Computed values

| crystal | space group | theory | result |
|---|---|---|---|
| Nb2FeB2 | P4/mbm | GAM | near-Fermi-level density of states (DOS, window half-width ≈ 0.4 eV) 0.394 states/eV per atom; DOS spin polarization near EF 3.88 %; maximum local spin moment 2.337 μB |
| CaPt2AlSi | P4/nmm | HSE06 hybrid DFT | near-Fermi-level density of states (DOS, window half-width ≈ 0.4 eV) 0.450 states/eV per atom |